First-principles data

Within r2SCAN, the (001) O₄TaZr surface (space group P2₁/c) (7.9 Å thick film) is found to have a mean distance to the closest neighbouring atom of 1.976 Å, a slab thickness between the outermost nuclei of 6.770 Å and a shortest interatomic distance d_min of 1.857 Å.

Within r2SCAN, the (11-20) surface of Ta3Cu2Al3 (space group P3m1) (6.5 Å film) is found to have a mean distance to the closest neighbouring atom of 2.569 Å, a slab thickness between the outermost nuclei of 4.620 Å and a shortest interatomic distance d_min of 2.438 Å.

Within PBEsol, a slab model of the (100) surface of BaFeMnP₂ (thickness ≈ 8 Å, Co substituted for the outermost Mn) is found to have a mean distance to the closest neighbouring atom of 2.375 Å, a thickness t measured between outermost atomic centres of 6.143 Å and a shortest interatomic distance between a substituted site and the remainder of the film of 2.111 Å.

the (112̄0) AuGa surface (space group P6₃/mmc) (7.7 Å thick film) was studied in r2SCAN, where its mean distance to the closest neighbouring atom equals 2.601 Å, its slab thickness between the outermost nuclei equals 5.655 Å and its shortest interatomic distance d_min equals 2.593 Å.

the (001) CaInMg surface (space group Pnma) (13.1 Å thick film) was studied in r2SCAN, where its mean distance to the closest neighbouring atom equals 3.042 Å, its slab thickness between the outermost nuclei equals 11.60 Å and its shortest interatomic distance d_min equals 2.896 Å.

Within r2SCAN, the (110) surface of Pt2Pd4In (space group C2/m) (10.7 Å film) is found to have a mean distance to the closest neighbouring atom of 2.719 Å, a slab thickness between the outermost nuclei of 10.03 Å and a shortest interatomic distance d_min of 2.670 Å.

the (311) L12 Ir₃Ti surface (space group Pm3̄m) (3.5 Å thick film) was studied in r2SCAN, where its mean distance to the closest neighbouring atom equals 2.539 Å, its slab thickness between the outermost nuclei equals 2.087 Å and its shortest interatomic distance d_min equals 2.469 Å.

Within HSE06, the (110) Lu₂O₇Zr₂ surface (space group C2/m) (10.9 Å thick film) is found to have a mean distance to the closest neighbouring atom of 1.999 Å, a slab thickness between the outermost nuclei of 9.992 Å and a shortest interatomic distance d_min of 1.928 Å.

Within r2SCAN, the (110) surface of NiBiO4 (space group I41md) (9.5 Å film) is found to have a mean distance to the closest neighbouring atom of 1.911 Å, a slab thickness between the outermost nuclei of 9.035 Å and a shortest interatomic distance d_min of 1.821 Å.

Within PBEsol, a slab model of the (112̄0) surface of OZr₃ (thickness ≈ 11 Å, Hf substituted for the outermost Zr) is found to have a mean distance to the closest neighbouring atom of 2.214 Å, a thickness t measured between outermost atomic centres of 9.738 Å and a shortest interatomic distance between a substituted site and the remainder of the film of 2.110 Å.

The (11-20) surface of Cd3ZnS4 (space group R3m) (10.1 Å film) was studied in HSE06, where its mean distance to the closest neighbouring atom equals 2.430 Å, its slab thickness between the outermost nuclei equals 8.642 Å and its shortest interatomic distance d_min equals 2.265 Å.

The (100) surface of Ta2VSi2 (space group P4/mbm) (9.7 Å film) was studied in r2SCAN, where its mean distance to the closest neighbouring atom equals 2.488 Å, its slab thickness between the outermost nuclei equals 8.423 Å and its shortest interatomic distance d_min equals 2.400 Å.

Within r2SCAN, the (100) Cu₈Se surface (space group I4/mmm) (7.8 Å thick film) is found to have a mean distance to the closest neighbouring atom of 2.422 Å, a slab thickness between the outermost nuclei of 7.836 Å and a shortest interatomic distance d_min of 2.381 Å.

Within PBEsol, a slab model of the (010) surface of Rh₅V (thickness ≈ 11 Å, Pd substituted for the outermost Rh) is found to have a mean distance to the closest neighbouring atom of 2.591 Å, a thickness t measured between outermost atomic centres of 9.312 Å and a shortest interatomic distance between a substituted site and the remainder of the film of 2.630 Å.

the (100) AuBaSn surface (space group Imm2) (7.4 Å thick film) was studied in r2SCAN, where its mean distance to the closest neighbouring atom equals 3.035 Å, its slab thickness between the outermost nuclei equals 5.441 Å and its shortest interatomic distance d_min equals 2.845 Å.

Within r2SCAN, the (100) TlSe-type GaInTe₂ surface (space group I4/mcm) (12.4 Å thick film) is found to have a mean distance to the closest neighbouring atom of 2.832 Å, a slab thickness between the outermost nuclei of 11.31 Å and a shortest interatomic distance d_min of 2.618 Å.

Within r2SCAN, the (110) Al₅In surface (space group P4/mmm) (6.3 Å thick film) is found to have a mean distance to the closest neighbouring atom of 2.846 Å, a slab thickness between the outermost nuclei of 5.086 Å and a shortest interatomic distance d_min of 2.775 Å.

Within r2SCAN, the (10-11) surface of Ti2Se3 (space group R-3c) (5.2 Å film) is found to have a mean distance to the closest neighbouring atom of 2.504 Å, a slab thickness between the outermost nuclei of 3.420 Å and a shortest interatomic distance d_min of 2.457 Å.

Within PBEsol, the (100) surface of KCeSe4 (space group P4/nbm) (6.3 Å film) is found to have a mean distance to the closest neighbouring atom of 2.658 Å, a slab thickness between the outermost nuclei of 4.986 Å and a shortest interatomic distance d_min of 2.430 Å.

the (111) RhSn₂ surface (space group Fm3̄m) (10.9 Å thick film) was studied in r2SCAN, where its mean distance to the closest neighbouring atom equals 2.724 Å, its slab thickness between the outermost nuclei equals 9.199 Å and its shortest interatomic distance d_min equals 2.693 Å.

The (001) surface of FePdSb4 (space group P21/c) (12.8 Å film) was studied in r2SCAN, where its mean distance to the closest neighbouring atom equals 2.549 Å, its slab thickness between the outermost nuclei equals 10.50 Å and its shortest interatomic distance d_min equals 2.426 Å.

the (110) AlCrHfRu surface (space group F4̄3m) (11.0 Å thick film) was studied in PBEsol, where its mean distance to the closest neighbouring atom equals 2.627 Å, its slab thickness between the outermost nuclei equals 8.882 Å and its shortest interatomic distance d_min equals 2.549 Å.

the (100) Ni₃Pt₄Sn surface (space group I4/mmm) (9.7 Å thick film) was studied in PBEsol, where its mean distance to the closest neighbouring atom equals 2.582 Å, its slab thickness between the outermost nuclei equals 8.258 Å and its shortest interatomic distance d_min equals 2.528 Å.

the (110) CrIr₂Zn surface (space group P4/mmm) (9.6 Å thick film) was studied in PBEsol, where its mean distance to the closest neighbouring atom equals 2.508 Å, its slab thickness between the outermost nuclei equals 8.069 Å and its shortest interatomic distance d_min equals 2.370 Å.

the (112̄0) LaPSZn surface (space group R3̄m) (4.3 Å thick film) was studied in HSE06, where its mean distance to the closest neighbouring atom equals 2.495 Å, its slab thickness between the outermost nuclei equals 2.841 Å and its shortest interatomic distance d_min equals 2.310 Å.

the (112̄0) As₂Ga₂In₃Sb₃ surface (space group R3m) (6.6 Å thick film) was studied in r2SCAN, where its mean distance to the closest neighbouring atom equals 2.605 Å, its slab thickness between the outermost nuclei equals 5.234 Å and its shortest interatomic distance d_min equals 2.414 Å.

The (101) surface of BaRuP (space group P4/nmm) (14.9 Å film) was studied in r2SCAN, where its mean distance to the closest neighbouring atom equals 2.607 Å, its slab thickness between the outermost nuclei equals 13.88 Å and its shortest interatomic distance d_min equals 2.286 Å.

A 2D sheet of AsCoO₄ (space group C2/m) (1L nanosheet) was studied in HSE06+D3, where its mean distance to the closest neighbouring atom equals 1.838 Å, its thickness t measured between outermost atomic centres equals 1.947 Å, its a-axis lattice constant equals 2.813 Å and its unit cell dimension b equals 4.827 Å.

The (100) surface of V8Mo (space group I4/mmm) (4.5 Å film) was studied in r2SCAN, where its mean distance to the closest neighbouring atom equals 2.475 Å, its slab thickness between the outermost nuclei equals 2.607 Å and its shortest interatomic distance d_min equals 2.469 Å.

Within r2SCAN, the (101̄0) CoNi₃ surface (space group R3̄m) (4.9 Å thick film) is found to have a mean distance to the closest neighbouring atom of 2.391 Å, a slab thickness between the outermost nuclei of 4.100 Å and a shortest interatomic distance d_min of 2.362 Å.

the (101) Nb₄NiP surface (space group P4/mcc) (7.7 Å thick film) was studied in r2SCAN, where its mean distance to the closest neighbouring atom equals 2.518 Å, its slab thickness between the outermost nuclei equals 6.385 Å and its shortest interatomic distance d_min equals 2.410 Å.

Within r2SCAN, the (010) O₄SiTi surface (space group Cmmm) (9.4 Å thick film) is found to have a mean distance to the closest neighbouring atom of 1.817 Å, a slab thickness between the outermost nuclei of 8.617 Å and a shortest interatomic distance d_min of 1.707 Å.